First-principles data

V$_{5}$Ge$_{3}$ in P6$_{3}$/mcm, no. 193 (-1% uniaxial strain along [1-100]) was studied in PET-OMat-S (machine-learned potential), where its energy relative to the unstrained structure equals 0.493 meV/atom and its σ (uniaxial, tension positive) equals -1.218 GPa.

Within PET-MAD-S 1.6 (machine-learned potential), Mg$_{3}$HgZnTe$_{5}$ in R3m, no. 160 is found to have a formation energy per atom of -0.80 eV/atom.

Within MACE-MPA-0 (machine-learned potential), MoPd$_{8}$ in I4/mmm, no. 139 (+0.75% biaxial strain in the (001) plane) is found to have an atomic volume of 15.4 Å3/atom.

Within evGW0@PBEsol, Sn$_{3}$Si$_{2}$GeN$_{8}$ in Cm, no. 8 (at 10 GPa) is found to have a calculated electronic band gap of 2.41 eV.

Within GGA-PBEsol, Ag5Al4 in P-1 (+1.5% uniaxial strain along [001]) is found to have an atomic volume of 16.2 Å3/atom.

Sr2SiS4 in P21/m was studied in r²SCAN, where its formation energy per atom equals -1.83 eV/atom.

Se in R-3m (at 8 GPa) was studied in r2SCAN+D3(BJ), where its lattice constant a equals 3.211 Å, its unit cell dimension c equals 14.48 Å, its density equals 6.084 g cm⁻³, its average nearest-neighbor distance ⟨d$_{NN}$⟩ equals 2.152 Å, its shortest Se–X distance (X in the first shell) equals 2.152 Å and its longest Se–neighbour distance in the first coordination sphere equals 2.152 Å. Experimentally, Se (phase not stated) at ambient pressure has a density of 4.79 g/cm³ (given as specific gravity).

Within WC, wurtzite mercuric telluride in P6$_{3}$mc, no. 186 is found to have an elastic modulus C$_{44}$ of 11.21 GPa, a Poisson's ratio (Voigt–Reuss–Hill average) of 0.354, a v$_{L}$ (polycrystal) of 2.749 km s⁻¹, a polycrystalline transverse sound velocity of 1.307 km s⁻¹ and a Debye temperature from elastic constants of 134.2 K. As measured, HgTe (F-43m) has a Poisson's ratio of 0.35 (290 K, Hill average from single-crystal stiffnesses), a longitudinal speed of sound of 2.76 km/s (298 K) and a Debye temperature of 141.5 K.

Within rVV10, Cu3Nb2S8 in P-3m1 is found to have a density of states N(E) averaged over approximately E$_{F}$ ± 0.4 eV of 0.521 states/eV per atom, a spin polarization P close to the Fermi level of -0.97 % and a maximum site-projected spin moment of 0.224 μB.

Hf$_{2}$NiCu$_{3}$AlGa in P3m1, no. 156 was studied in r²SCAN, where its calculated electronic band gap equals 0.00 eV.

ZrTa$_{3}$CrN$_{5}$ in R3m, no. 160 was studied in r²SCAN, where its density equals 11.80 g cm⁻³, its average nearest-neighbor distance ⟨d$_{NN}$⟩ equals 2.171 Å, its lattice constant a equals 3.116 Å, its unit cell dimension c equals 37.96 Å and its mean Ta-site bond distance (CN = 6) equals 2.192 Å.

Within r2SCAN+D3(BJ), C7H8O in P21 is found to have a directionally averaged hole effective mass (harmonic mean) of 2.245 m_0.

Within GGA-PBEsol, Ge$_{2}$STe in R3m, no. 160 (-1.5% biaxial strain in the (0001) plane) is found to have an energy relative to the unstrained structure of 3.885 meV/atom and a mean in-plane stress σ$_{∥}$ (positive = tensile) of -1.776 GPa.

Within HSE06+D3, La$_{2}$In$_{2}$O$_{4}$I$_{3}$Br in I4mm, no. 107 is found to have a density of 5.893 g cm⁻³, an average nearest-neighbor distance ⟨d$_{NN}$⟩ of 2.615 Å, a lattice constant a of 5.613 Å, a unit cell dimension c of 18.46 Å and a mean In-site bond distance (CN = 4) of 2.202 Å.

MnNi$_{7}$ in Fm$\bar{3}$m, no. 225 was studied in OFR2, where its magnetization M equals 0.98 μ_B/atom.

Within r2SCAN+D3(BJ), sulfuric anhydride (SO$_{3}$) in P2$_{1}$/c, no. 14 (+4.5% shear strain between [001] and [010]) is found to have an electron effective mass of 0.79 m_0.